The reaction MoO2Cl2 → MoO2Cl* + Cl* at a full inhibitor layer of (dimethylamino)trimethylsilane (bound by SiMe3(NMe2) + F* → C2H6N* + SiC3H9F; 2.5 per nm²), less one molecule per cell, on amorphous HfO2 surface with 6.7 F atoms per nm² (1.19 nm² cell, gas at 10 Pa) was studied in transition-state theory on rev-vdW-DF2//r2SCAN+rVV10 (remark: not checked against measurements; one patch of a glass that a learned potential made; the product can fall back, so it assumes a further step that takes 1 s; the slab has a lower form; with estimated vibrations), where its log10 of net reaction events per site per second at 250 °C, disregarding competing reactions equals -7.7, its log10 of net reaction events per site per second at 400 °C, disregarding competing reactions equals -8.9 and its log10 of net reaction events per site per second at 550 °C, disregarding competing reactions equals -9.7.
Within transition-state theory on r2SCAN+rVV10, the reaction RuCpEt(CO)2 → Ru(C5H5)Et(CO)* + CO* (RuCpEt(CO)2 = dicarbonyl(cyclopentadienyl)(ethyl)ruthenium) at a full inhibitor layer of acetic acid (bound by AcOH → C2H3O2* + ½ H2; 5.6 per nm²) on pristine (100) surface of TiN (1.78 nm² cell, gas at 10 Pa) (remark: not checked against measurements; a product has no bond to the surface, and might desorb; an unconfirmed saddle; its electronic state is in doubt; the product can fall back, so it assumes a further step that takes 1 s; with estimated vibrations) is found to have a log10 of net reaction events per site per second at 150 °C, disregarding competing reactions of -37.3, a log10 of net reaction events per site per second at 250 °C, disregarding competing reactions of -33.3 and a log10 of net reaction events per site per second at 350 °C, disregarding competing reactions of -30.6.
Within transition-state theory on optB88-vdW//r2SCAN+rVV10, the reaction Ru(acac)2(CO)2 → Ru(acac)(CO)2* + acac* (Ru(acac)2(CO)2 = bis(acetylacetonato)dicarbonylruthenium) on bare Mo(110) (1.54 nm² cell, gas at 10 Pa) (remark: r2SCAN+rVV10 missed its lab check on sticking probabilities; a higher saddle may lie on the way; a lower path may exist; a structure isn't fully relaxed; an unconfirmed saddle; the adsorbed molecule has a nearly broken bond; the saddle may be that of another motion; with estimated vibrations) is found to have a log10 of net reaction events per site per second at 150 °C, disregarding competing reactions of 4.1, a log10 of net reaction events per site per second at 250 °C, disregarding competing reactions of 4.1, a log10 of net reaction events per site per second at 350 °C, disregarding competing reactions of 4.0 and a log10 of net reaction events per site per second at 450 °C, disregarding competing reactions of 3.9.
Within transition-state theory on r2SCAN+rVV10, the reaction C6H5S* + H2 → PhSH + H* at a full inhibitor layer of benzenethiol (bound by PhSH → C6H5S* + ½ H2; 2.0 per nm²) on bare W(110) (1.48 nm² cell, gas at 10 Pa) (remark: this method missed its lab check on layers' densities and losses; a lower path may exist; the loss may only thin the layer; the products lie above the transition state) is found to have a log10 of net reaction events per site per second at 150 °C, disregarding competing reactions of -42.9, a log10 of net reaction events per site per second at 250 °C, disregarding competing reactions of -30.8, a log10 of net reaction events per site per second at 350 °C, disregarding competing reactions of -23.2 and a log10 of net reaction events per site per second at 450 °C, disregarding competing reactions of -18.7.
Within transition-state theory on optB88-vdW//r2SCAN+rVV10, the reaction Ru(EtCp)2 → Ru(EtCp)* + EtCp* (Ru(EtCp)2 = bis(ethylcyclopentadienyl)ruthenium) at a full inhibitor layer of butylsilane (bound by SiH3(nBu) → SiC4H11* + ½ H2; 6.1 per nm²), less one molecule per cell, on bare Cu(111) (1.48 nm² cell, gas at 10 Pa) (remark: not checked against measurements; a surface atom is drawn up, over an unknown barrier; from a constrained structure, not a true saddle; its electronic state is in doubt; the final products' energy is unknown; with estimated vibrations) is found to have a log10 of net reaction events per site per second at 150 °C, disregarding competing reactions of -47.1, a log10 of net reaction events per site per second at 250 °C, disregarding competing reactions of -38.2 and a log10 of net reaction events per site per second at 350 °C, disregarding competing reactions of -32.1.
The reaction O-[C3H9Si]* + Hf(NMe2)4 → O-Hf(NMe2)3* + [C3H9Si]NMe2 (Hf(NMe2)4 = tetrakis(dimethylamido)hafnium) at a full inhibitor layer of (dimethylamino)trimethylsilane (bound by SiMe3(NMe2) → SiC3H9* + C2H6N*; 1.1 per nm²) on ruthenium (0001) surface with an ordered (2×2) oxygen adlayer in hcp hollows at 1/4 monolayer coverage (1.76 nm² cell, gas at 10 Pa) was studied in transition-state theory on optB88-vdW//r2SCAN+rVV10 (remark: not checked against measurements; a higher saddle may lie on the way; an unconfirmed saddle; the separated products may be too high; with estimated vibrations), where its log10 of net reaction events per site per second at 150 °C, disregarding competing reactions equals -3.7, its log10 of net reaction events per site per second at 250 °C, disregarding competing reactions equals -4.1 and its log10 of net reaction events per site per second at 350 °C, disregarding competing reactions equals -4.3.
The reaction O-H* + Ru(EtCp)2 → O-Ru(EtCp)* + EtCpH (Ru(EtCp)2 = bis(ethylcyclopentadienyl)ruthenium) at a full inhibitor layer of benzoic acid (bound by PhCOOH + OH* → C7H5O2* + H2O; 3.4 per nm²), less one molecule per cell, on amorphous SiO2 with 4.1×10¹⁴ OH/cm² (1.45 nm² cell, gas at 10 Pa) was studied in transition-state theory on HSE06-D3(BJ)//r2SCAN+rVV10 (remark: not checked against measurements; one patch of a glass that a learned potential made; the slab has a lower form; with estimated vibrations), where its log10 of net reaction events per site per second at 150 °C, disregarding competing reactions equals -38.2, its log10 of net reaction events per site per second at 250 °C, disregarding competing reactions equals -31.4 and its log10 of net reaction events per site per second at 350 °C, disregarding competing reactions equals -26.9.